[HISS] Sn on Ga's site with added F near the interface of amorphous SiO2 on amorphous InGaZnO4 (model 2), 3.9 Å into the amorphous InGaZnO4 from interface 1 (remark: one site in one model; not checked against measurements): passivation reaction energy (negative if exothermic) exchanging atoms with F2 molecules (Fermi level at mid-gap of amorphous InGaZnO4) = -1.24 eV, passivation reaction energy (negative if exothermic) from HF, releasing 1/2 H2 (Fermi level at mid-gap of amorphous InGaZnO4) = 1.80 eV
[DFT (r2SCAN)] an O vacancy with added 2 F near the interface of amorphous Al2O3 on amorphous InGaZnO4, 0.2 Å into the amorphous InGaZnO4 from interface 1 (remark: one site in one model; a lower structure may be missing; not checked against measurements): passivation reaction energy (negative if exothermic) exchanging atoms with F2 molecules (Fermi level at mid-gap of amorphous InGaZnO4) = -5.61 eV, passivation reaction energy (negative if exothermic) from 2 HF, releasing H2 (Fermi level at mid-gap of amorphous InGaZnO4) = 0.03 eV